First-principles data

Task: estimate the r2SCAN with HSE06 band edges result for a Cu-on-Zn substitution (Cu(Zn)) in wurtz-kesterite SnZnLi2Se4.
Answer: ZPL energy for electron capture by the 0 charge state 1.44 eV, Franck-Condon shift dFC for capture of an electron by a center of charge 0 0.22 eV, average phonon energy ⟨ħω⟩ for electron trapping at a defect of charge 0 29 meV, Huang–Rhys factor S (lower bound, electron capture, q = 0) 7.5, classical barrier height Eb for radiationless electron capture at defect charge 0 1.70 eV and emission peak energy for radiative electron capture in charge state 0 1.22 eV